Computed values

We ran optPBE-vdW on W2VZr (space group P4/mmm) and found that its electronic density of states near the Fermi level (within about 0.2 eV) is 1.235 states/eV per atom, its Fermi velocity averaged over the Fermi surface is 4.054 10⁵ m/s, its ħω_p (directional average) is 6.643 eV, its ab-plane unscreened plasma frequency is 7.135 eV, its free-carrier plasma energy in the c direction is 5.530 eV and its ⟨ρλ⟩ (orientational average) is 5.869 10⁻¹⁶ Ω m². We ran r2SCAN+rVV10 on Hf2TiNbN4 (space group P3m1) and found that its electronic density of states near the Fermi level (within about 0.2 eV) is 0.378 states/eV per atom. We ran PBEsol on NiRu3 (space group P-6m2) and found that its electronic density of states near the Fermi level (within about 0.2 eV) is 0.959 states/eV per atom, its Fermi velocity averaged over the Fermi surface is 4.042 10⁵ m/s, its polycrystalline shear modulus in the Voigt-Reuss-Hill approximation is 161.9 GPa, its aggregate Young's modulus Y (VRH) is 413.2 GPa, its elastic stiffness coefficient c11 is 561.2 GPa and its elastic stiffness coefficient c12 is 196.2 GPa. We ran OFR2 on LaAuPd2 (space group R3m) (on the lattice of LaAuCu2) and found that its electronic density of states near the Fermi level (within about 0.2 eV) is 0.593 states/eV per atom and its Fermi velocity averaged over the Fermi surface is 3.673 10⁵ m/s. When Ni2RuGe3 (space group P4/mmm) is calculated with HSE06, the electronic density of states near the Fermi level (within about 0.2 eV) is 0.209 states/eV per atom. When anti-CdI2-type Ti2O (space group P-3m1) is calculated with optB88-vdW, the electronic density of states near the Fermi level (within about 0.2 eV) is 0.351 states/eV per atom, the Fermi velocity averaged over the Fermi surface is 3.839 10⁵ m/s, the ħω_p (directional average) is 3.607 eV, the ab-plane unscreened plasma frequency is 2.988 eV, the free-carrier plasma energy in the c direction is 4.603 eV and the ⟨ρλ⟩ (orientational average) is 16.63 10⁻¹⁶ Ω m². We ran r2SCAN on Fe2RuIrSr2Ge4 (space group C222) and found that its electronic density of states near the Fermi level (within about 0.2 eV) is 0.524 states/eV per atom, its spin polarization around the Fermi energy is -1.24 % and its largest local spin magnetic moment μ_spin is 2.740 Bohr magnetons. We ran LAK on AgLiPtSb (space group F-43m) (on the lattice of PtPdAgSb) and found that its electronic density of states near the Fermi level (within about 0.2 eV) is 0.289 states/eV per atom and its Fermi velocity averaged over the Fermi surface is 8.607 10⁵ m/s. When GaCu2PSe4 (space group I-42m) (on the lattice of Cu2GaAsSe4) is calculated with LDA, the electronic density of states near the Fermi level (within about 0.2 eV) is 0.270 states/eV per atom. When VRuSi (space group I4mm) is calculated with r2SCAN, the electronic density of states near the Fermi level (within about 0.2 eV) is 0.581 states/eV per atom, the Fermi velocity averaged over the Fermi surface is 3.665 10⁵ m/s, the ħω_p (directional average) is 4.397 eV, the ab-plane unscreened plasma frequency is 4.139 eV, the free-carrier plasma energy in the c direction is 4.874 eV and the ⟨ρλ⟩ (orientational average) is 10.99 10⁻¹⁶ Ω m². When In6ZrSc (space group P4/mmm) is calculated with PBEsol, the electronic density of states near the Fermi level (within about 0.2 eV) is 0.390 states/eV per atom. When NbRu2Ge (space group Fm-3m) is calculated with TM, the electronic density of states near the Fermi level (within about 0.2 eV) is 1.454 states/eV per atom and the Fermi velocity averaged over the Fermi surface is 1.829 10⁵ m/s. We ran TM on Mo2Nb (space group Cmcm) (at 4 GPa) and found that its electronic density of states near the Fermi level (within about 0.2 eV) is 0.505 states/eV per atom. We ran PBEsol on AlPtO4 (space group Cmmm) and found that its electronic density of states near the Fermi level (within about 0.2 eV) is 0.419 states/eV per atom, its polycrystalline shear modulus in the Voigt-Reuss-Hill approximation is 106.6 GPa, its aggregate Young's modulus Y (VRH) is 277.0 GPa, its ħω_p (directional average) is 2.933 eV, its ⟨ρλ⟩ (orientational average) is 16.63 10⁻¹⁶ Ω m² and its Poisson's ratio (Voigt–Reuss–Hill average) is 0.299. We ran rVV10 on SnGe9 (space group R3m) and found that its electronic density of states near the Fermi level (within about 0.2 eV) is 0.049 states/eV per atom. When Pt2ReTi3 (space group P4/mmm) is calculated with OFR2, the electronic density of states near the Fermi level (within about 0.2 eV) is 0.900 states/eV per atom. When RhMoVTa (space group F-43m) is calculated with PBEsol, the electronic density of states near the Fermi level (within about 0.2 eV) is 1.172 states/eV per atom, the Fermi velocity averaged over the Fermi surface is 2.591 10⁵ m/s, the polycrystalline shear modulus in the Voigt-Reuss-Hill approximation is 96.69 GPa, the aggregate Young's modulus Y (VRH) is 256.8 GPa, the elastic stiffness coefficient c11 is 388.9 GPa and the elastic stiffness coefficient c12 is 178.6 GPa. When AuInSn (space group P63mc) is calculated with AM05, the electronic density of states near the Fermi level (within about 0.2 eV) is 0.436 states/eV per atom. When PdV5 (space group P4/mmm) (on the lattice of Ti5Pd) is calculated with HSE06, the electronic density of states near the Fermi level (within about 0.2 eV) is 0.683 states/eV per atom. When Mo2Ti (space group P4/nmm) is calculated with LAK, the electronic density of states near the Fermi level (within about 0.2 eV) is 0.921 states/eV per atom. We ran r2SCAN-L on GaTi3C (space group Cmcm) and found that its electronic density of states near the Fermi level (within about 0.2 eV) is 0.663 states/eV per atom. We ran HSE03 on AgTi (space group Pmma) and found that its electronic density of states near the Fermi level (within about 0.2 eV) is 0.637 states/eV per atom, its spin polarization around the Fermi energy is -7.63 % and its largest local spin magnetic moment μ_spin is 1.270 Bohr magnetons. When In3MgBa2 (space group Cm) (+1.5% biaxial strain in the (001) plane) is calculated with HSE06, the electronic density of states near the Fermi level (within about 0.2 eV) is 0.427 states/eV per atom, the strain energy per atom is 3.345 meV/atom and the average of the two in-plane principal stresses (tension taken as positive) is 1.006 GPa. We ran HSE06 on NbVN2 (space group Imm2) (-1.2% uniaxial strain along [001]) and found that its electronic density of states near the Fermi level (within about 0.2 eV) is 0.042 states/eV per atom.